formula, symmetry, case, theory, remark, result
Al2GeTe, I-42d, -, r2SCAN+rVV10, -, total magnetic moment per atom 0.00 μB/atom
K₃VO₄(101) slab, #121, -, DFT-r2SCAN, -, valence band maximum below the vacuum level 4.09 eV
Cs2Sr(TeO4)(TeO3), P3m1, -, AFQMC on cohesion (against r2SCAN), -, AFQMC correction to E_coh -0.03 eV/atom
Cu3MoO3, P-1, -, DFT-r2SCAN, -, formation energy from the elements -1.15 eV/atom
Ca₃AgCoFe₃O₁₂(011̄8) slab, #146, -, DFT-r2SCAN, -, surface formation energy 0.87 J/m^2
Ca₄SnO₅, #14, -, DFT-r2SCAN, -, formation energy from the elements -2.83 eV/atom
Li₁₄MgF₁₆, #139, -, DFT-r2SCAN, -, shear modulus G 50 GPa; tensile modulus 121 GPa
V₂Mn₃Ge, #71, -, DFT-r2SCAN, -, V/N 13.7 Å3/atom
Cu₅Te₂F, #150, -, r2SCAN+rVV10, -, total magnetic moment per atom 0.00 μB/atom
Cu₁₂Fe₁₇RuO₄₀, #12, -, DFT-r2SCAN, -, mass per unit volume 5.56 g/cc; ΔE vs. competing phases 48 meV/atom; E_coh 4.81 eV/atom; DOS at the Fermi level 0.18 per eV per atom
Al₂RhO₅, #14, -, DFT-r2SCAN, the magnetic order is undecided, total magnetic moment per atom 0.12 μB/atom
Sr₂CdO₂I₂, #14, -, r2SCAN+rVV10, -, computed bandgap 3.42 eV
Cs2KAgO(NO3)F, P3, no spin, DFT-r2SCAN, -, mass per unit volume 4.10 g/cc; E_coh 3.51 eV/atom
MgAl2B28, P1, -, DFT-r2SCAN, -, computed bandgap 0.95 eV
NiZnP₂, #164, -, DFT-r2SCAN, -, mass per unit volume 5.39 g/cc; E_coh 3.42 eV/atom; DOS at the Fermi level 0.407 per eV per atom
HfWO₅, #14, -, r2SCAN+rVV10, -, mass per unit volume 8.74 g/cc; ΔE vs. competing phases 32 meV/atom; E_coh 7.15 eV/atom
Sr₃O₂, #63, -, DFT-r2SCAN, -, total magnetic moment per atom 0.00 μB/atom
h-FeScO₃, -, -, r2SCAN+U, -, energy gain of the lowest magnetic state found (collinear or noncollinear) over the trial's own order 13.6 meV per magnetic atom; energy lowering due to spin noncollinearity with the structure frozen 17.6 meV per magnetic atom; relative spin angle θ for the closest neighbors that are not collinear 120 deg; stabilisation energy of non-collinear magnetic order with respect to the lowest-energy collinear order 13.6 meV per magnetic atom; noncoplanar stabilization energy relative to the most stable coplanar or collinear spin configuration 0.0 meV per magnetic atom; stabilization energy of the lowest collinear or noncollinear state relative to the ferromagnet 192 meV per magnetic atom
ZnFeO(PO₄), #15, -, r2SCAN+U, -, mass per unit volume 4.35 g/cc; ΔE vs. competing phases 28 meV/atom
MnFe3Ge4, Cm, -, DFT-r2SCAN, -, mass per unit volume 7.43 g/cc; E_coh 4.10 eV/atom; DOS at the Fermi level 0.493 per eV per atom
Sr₃Ca₅Mn₈O₂₄, #26, -, DFT-r2SCAN, -, total magnetic moment per atom 0.00 μB/atom
Ga₅P₃Se₂S, #25, -, DFT-r2SCAN, -, mass per unit volume 4.34 g/cc; ΔE vs. competing phases 5 meV/atom; E_coh 3.56 eV/atom
Ta(BF₄)F₄, #12, -, DFT-r2SCAN, -, formation energy from the elements -3.25 eV/atom
TiIr₂O₅, #9, -, HSEsol, -, computed min. direct gap 2.04 eV; computed electronic band gap E_g with SOC included 1.93 eV; mass per unit volume 10.07 g/cc; ΔE vs. competing phases 142 meV/atom
Mn₂F₅, #2, "double counting: following, bands: r2scan, kelvin: 600", "r2SCAN+DMFT at 600 K, paramagnetic", -, "computed energy gap of the paramagnetic state from dynamical mean-field theory 3.5 eV; max. long-lived local moment m_z (DMFT, PM phase) 4.90 μB; largest instantaneous local magnetic moment along one axis from DMFT 4.91 μB"
VAu₄, #87, -, DFT-r2SCAN, -, formation energy from the elements -0.09 eV/atom
BaLaSn₂N₃, #63, -, DFT-r2SCAN, -, formation energy from the elements -0.75 eV/atom
AuGaSiO₅, #63, -, DFT-r2SCAN, -, mass per unit volume 6.01 g/cc; ΔE vs. competing phases 107 meV/atom; E_coh 4.87 eV/atom
GaSn2Sb, Pmm2, -, r2SCAN+rVV10, -, computed bandgap 0.00 eV
Mg₅Fe₃H₂₀, #82, -, DFT-r2SCAN, with a line 76% as strong at 2103 cm⁻¹, frequency of the most intense Raman mode above 50 cm⁻¹ 2020 cm⁻¹
GdScO₃, #63, -, DFT-r2SCAN, the magnetic order is undecided, maximum atomic magnetic moment μ_max 6.85 μB; saturation magnetic polarisation J_s 0.00 T; energetic preference for ferromagnetism over the lowest-lying alternative ordering -0.3 meV per magnetic atom
Cr₅PdGa₆, #71, -, DFT-r2SCAN, -, maximum atomic magnetic moment μ_max 3.42 μB; saturation magnetic polarisation J_s 0.28 T; abs(P(E_F)) 13 %; energetic preference for ferromagnetism over the lowest-lying alternative ordering -213 meV per magnetic atom